Calculated properties

When a freestanding 1.17-nm-thick (010)-oriented thin film of orthorhombic nickel monosilicide (No. 62) (7 atomic layers, with 3.5 N atoms/nm² adsorbed in an ordered layer on the top face, 300 K, current along [001]) is calculated with PBEsol on rescaled r2SCAN geometries (remark: not checked against measurements), the ballistic conductance per width is 4.50 G₀/nm, the ballistic conductance per cross-sectional area is 0.299 ×10¹⁵ S/m², the ratio to the bulk's ballistic conductance per area is 0.585, the ratio to the bulk's conductivity (at the same constant relaxation time) is 0.289 and the ratio to the clean film's ballistic conductance (along the same crystal direction) is 0.655.
We ran HISS on interstitial Cl in amorphous In-Zn oxide (In:Zn = 5:1) (Fermi level at the conduction band minimum, against ½Cl2) (remark: a learned potential made the glass; not checked against measurements) and found that its standard deviation over sites of the formation energy (charge -1) is 0.60 eV.
We ran HSE06 on t-phase Hf₀.₅Zr₀.₅O₂ (P42/nmc) with 18.8% Dy (cation-site basis) and 4.69% compensating O vacancies (O-site basis) (stress-free, one quasi-random Hf13Zr13Dy6O61 cell) (remark: not checked against measurements; the tetragonal cell is distorted, and is tetragonal only on average; nearer to cubic than to tetragonal) and found that its mean optical permittivity is 4.42.
We ran ωB97M-V/SMD//B3LYP-D4 on the fifth intermediate in the aqueous cleavage of the Si-N bond of Si(NH2)2F-NHSiH3 (a cluster model of silicon nitride) by water (helped by H3PO4) (3 further explicit waters, etchant at 1 mol/L, associative path; at this point: adduct) and found that its Si-N Wiberg bond order (bond to the leaving group) is 0.82, its intrinsic atomic orbital charge on the central Si is 1.84 e, its intrinsic atomic orbital charge on the leaving N is -1.18 e and its Si-O Wiberg bond order (new bond) is 0.75.
We ran B2GP-PLYP-D3(BJ)//ωB97X-D3(BJ) on the gas-phase dissociative ionization e⁻ + MgH(vinyl) → Mg(vinyl)⁺ + H + 2 e⁻ (remark: not checked against measurements) and found that its thermochemical threshold energy at 0 K is 9.54 eV.
When the reaction CH₃C(C)CC(CH₂)CH₂* + O* → CH₃C(C)CC(CH)CH₂* + OH* on the Ru(10-15) surface is calculated with optB88-vdW//rev-vdW-DF2 (remark: not checked against measurements), the reaction energy (each species adsorbed separately) is 0.35 eV.
We ran HSE06 on r2SCAN geometries on an O atom (bonded to 1 In, 1 Ga and 1 Zn at 1.89 to 2.09 Å) in InGaZnO₄ (amorphous, low density, 4.75 g/cm³) (defect-free, quenched sample 6) (remark: such values missed their lab check; a learned potential made the glass) and found that its quadrupole coupling C_Q of ¹⁷O is 4.19 MHz.
When the isolated neutral Cl–V diatomic system (lowest electronic state found, spin-unrestricted) is calculated with scalar-relativistic Hartree-Fock (remark: unlike r2SCAN's), the net number of unpaired spins (1 Å apart) is 6, the net number of unpaired spins (1.2 Å apart) is 2, the net number of unpaired spins (1.3 Å apart) is 2, the net number of unpaired spins (1.4 Å apart) is 2 and the net number of unpaired spins (1.5 Å apart) is 2.
When the surface reaction Si₂Cl₆* → SiCl₂SiCl₃* + Cl* on the Si-terminated PtSi(011) surface (axes b < a < c) is calculated with harmonic transition-state theory on rev-vdW-DF2 (remark: this method missed its lab check on barriers), the log10 of the forward rate constant in s⁻¹ (200 °C) is 8.0, the log10 of the forward rate constant in s⁻¹ (300 °C) is 8.7, the log10 of the forward rate constant in s⁻¹ (400 °C) is 9.2, the log10 of the backward rate constant in s⁻¹ (300 °C, per site at unit coverages) is -4.7 and the log10 of the reaction probability per collision from the gas (300 °C) is -4.2.
When CoAl (Pm-3m) (in tension along [111], other stresses relaxed) is calculated with r2SCAN (remark: this method missed its lab check; run without spin, though a magnetic state lies lower at the highest stress), the ideal tensile strength (first peak of the true stress) is 33.5 GPa and the ratio of the ideal strength to the Young's modulus is 0.086.
When the vacancy–vacancy complex (VGe–VGe) in germanium (at the measured lattice, charge -1, spin 1/2, about Cs symmetry, nucleus: Ge with 3 Ge at 2.48 to 2.50 Å, with the most spin, mean of 2 alike) is calculated with r2SCAN on HSE06 geometries (remark: this charge is never the stable one; may be spin-contaminated; the isotropic part lacks core polarization), the isotropic ⁷³Ge hyperfine coupling a is -125 MHz and the axial ⁷³Ge hyperfine coupling b (A∥ = a + 2b) is -6.76 MHz.
We ran ωB97M-V//PBE0-D3(BJ) on the gas-phase reaction AlMe2(OEt) → AlMe2 + OEt (remark: not checked against measurements) and found that its bond dissociation enthalpy at 298 K is 489.8 kJ/mol, its Gibbs energy of reaction at 298 K and 1 bar is 439 kJ/mol, its Gibbs energy of reaction at 500 K and 1 bar is 403 kJ/mol and its Gibbs energy of reaction at 700 K and 1 bar is 366 kJ/mol.
We ran B3LYP-D4/C-PCM on Cl⁻-induced Ta–O bond scission in the Ta₂O₅ model cluster TaO(OH)₂-OTaO(OH)₂ in water (3 further explicit waters, etchant at 1 mol/L, a path on which the metal first binds the new group) (remark: this method missed its lab check; the metal has fewer neighbors than in many solids, so may react far more easily than its film; the metal may hold too few waters; ωB97M-V's barriers on metals are below measured ones; forms with a further bridge, which can be much lower, were left out) and found that its Gibbs energy rise at 25 °C (between the two points that set ωB97M-V's barrier) is 58.0 kJ/mol.
We ran LDA on polar o-Hf₀.₅Zr₀.₅O₂ (Pca2_1) with a cation sublattice that is 12.5% V and 3.12% vacant, the vacancies compensating the V (stress-free, one quasi-random Zr14Hf13V4O64 cell, uniform polarization reversal with oxygen crossing the cation planes, through Pbcm) (remark: the same calculation in r2SCAN+rVV10 missed its lab check; real films switch at far lower fields) and found that its intrinsic coercive field from the path's steepest slope (forward) is 13.3 MV/cm and its intrinsic coercive field from the path's steepest slope (backward) is 28.3 MV/cm.
We ran optB88-vdW//rev-vdW-DF2 on SiH₂Cl₂* dissociation to SiHCl₂* + H* over Br-precovered (8.8 nm⁻²), Si-terminated C54-TiSi₂(111) (1.36 nm² cell) (remark: the same calculation in rev-vdW-DF2 missed its lab check on clean surfaces' barriers; the surface itself rearranges; the layer rearranges into a lower form than its reference; the layer has a lower arrangement that the search missed; counts from the reactant's rearranged layer; the top may be too high, as its layer is in a higher form than the reactant's; the search may have missed a lower arrangement of the layer; may include a further rebuilding of the surface; the layer is metastable) and found that its activation barrier from the adsorbed reactant is 1.92 eV.
We ran transition-state theory on optB88-vdW//r2SCAN+rVV10 on the reaction [C4H10O3P]* + Ru(PhEt)(Et-chd) → [C4H10O3P]Ru(PhEt)* + Et-chd (Ru(PhEt)(Et-chd) = (1-ethyl-1,4-cyclohexadiene)(ethylbenzene)ruthenium) at a full inhibitor layer of butylphosphonic acid (bound by BuPO3H2 → PC4H10O3* + ½ H2; 5.6 per nm²) on bare TiN(100) (1.78 nm² cell, gas at 10 Pa) (remark: not checked against measurements; from a constrained structure, not a true saddle; with estimated vibrations) and found that its log10 of the reaction probability per collision (250 °C) is -85.4.